Simulation summary

Formula, Case, Functional, Remark, Result
"Si(110), with one H on each top Si atom, then modified (added HCl: 0.8 per nm²)", "recoil ejection of Cl from the surface, kick along the outward normal to the Cl atom, which has 1 Cl-Si bond to the surface and lies 0.85 Å below the highest atom, 1.25 nm² cell at 0 K", r2SCAN molecular dynamics, this method missed its lab check on differences between elements' cohesive energies, energy threshold for recoil-induced ejection (E_thr) 5.05 eV; recoil threshold energy normalised by the frozen-atom removal energy 1.22
initially adsorbate-free Cu(111) slab with H added at an areal density of 1.5 nm⁻², "recoil ejection of Cu from the surface, 0 K, 0.66 nm² cell, Cu kicked outward along the normal, 9 Cu-Cu and 1 Cu-H bonds to the surface, 0.96 Å below the topmost atom", r2SCAN molecular dynamics, this method missed its lab check on differences between elements' cohesive energies; it passes close to another atom, threshold kick energy for the Cu to escape as CuH 4.72 eV
amorphous HfO2 with 6.7 OH per nm², "recoil ejection of Hf(OH) from the surface, kick along the outward normal to the group Hf(OH) as a whole, which has 5 Hf-O bonds to the surface and whose Hf lies 3.64 Å below the highest atom, 1.19 nm² cell at 0 K", r2SCAN molecular dynamics, "not checked against measurements; it probably comes clear as an ion, and the cost of making it neutral is counted; may be off, as the trajectory didn't conserve energy well; it passes close to another atom; a learned potential made the glass; the threshold for a recoil of one of its atoms alone could be quite different", threshold kick energy for the Hf to escape as HfO(OH)3 21.2 eV
"F-modified α-Al2O3(0001) (O → 2 F, 7.3 nm⁻², from the bare surface)", "recoil ejection of AlF from the surface, outward-normal kick to the whole AlF group incl. shared ligands, 2 Al-O, 3 Al-F and 1 F-Al bonds to the surface, Al 1.30 Å below the highest atom, 1.37 nm² cell, 0 K", r2SCAN molecular dynamics, "not checked against measurements; may be off, as the trajectory didn't conserve energy well; it passes close to another atom; a weaker kick sends it skimming sideways, and might free it in the end; the threshold for a recoil of one of its atoms alone could be quite different", threshold kick energy for the Al to escape as AlF3 8.82 eV